First-principles data

ScSnO2 [R-3m], (11-20) surface, 6.4 Å film; r2SCAN meta-GGA; surface energy 1.10 J/m^2
ordered inverse spinel Zn₂TiO₄, Cu substituting for Zn (6-fold site), site fraction 1/8; DFT-LDA; theoretical gap between the highest occupied and lowest unoccupied levels 0.398 eV